DFT results

InAgTlLiSe4 (I-4) / r2SCAN+rVV10 / heat of formation -0.61 eV per atom
AlCa3P3 (Pnma) / DFT (r2SCAN) / heat of formation -1.28 eV per atom
Bi3AsTe3 (P2_1/m) / GLLB-SC / calculated ΔEg (smallest vertical gap minus band gap, GLLB-SC) 0.13 eV
CaCs2I4 (I4/mmm) / DFT (r2SCAN) / total magnetic moment per atom 0.00 Bohr magnetons per atom
Ba4LiB3N6 (Im-3m) / DFT (PBEsol) / atomic volume 16.8 Å^3/atom
Ba2BO3I (P-3m1) / r2SCAN+rVV10 / total magnetic moment per atom 0.00 Bohr magnetons per atom
UTh2Gd2O10 (C2/m), (11-2) surface / DFT (r2SCAN) / E_surf 0.83 J/m^2
BiTa2 (P4/nmm) / DFT (r2SCAN) / density ρ 13.75 g/cm³ / ΔE vs. competing phases 25 meV/atom / cohesive energy of the solid 6.05 eV per atom / N(EF) 0.47 per eV per atom
gamma-MoBi2O6 / DFT (r2SCAN) / total magnetic moment per atom 0.00 Bohr magnetons per atom
Pt5HgBa12O18 (P-1) / hybrid DFT (HSE06) / atomic volume 17.8 Å^3/atom
NaBH4 (P4_2/nmc) / r2SCAN+rVV10 / shear elastic modulus 13 GPa / elastic modulus 34 GPa
ScZrNi (P4/mbm), compare: structure / RPBE / V_RPBE 19.36 Å^3/atom / ΔEf (RPBE) -0.285 eV per atom / maximum atomic moment m_max at the RPBE level 0.00 μB
Zn8Hg6CuGdSe8S8 (Cm), (101) surface / r2SCAN+rVV10 / E_surf 0.50 J/m^2
Mg2GeS4 (Fd-3m) / DFT (r2SCAN) / heat of formation -1.06 eV per atom
Ga4La3Ba (Pmm2), (001) surface / r2SCAN+rVV10 / E_surf 0.43 J/m^2
Ta4Ba3O12 (P4/mmm) / DFT (r2SCAN) / γ (most stable face and termination) 0.45 J/m^2